DFT results

When a neutral nickel-site vacancy (V$_{Ni}$) (12-fold site) in Ni$_{5}$Si$_{2}$ in Cccm, no. 66 (28-site supercell) is calculated with DFT-PBEsol (remark: doubtful: it relaxed to a cell whose proportions differ from the given one's by over 8%), the average DOS within approximately ±0.4 eV of the Fermi level is 0.583 states/eV per atom.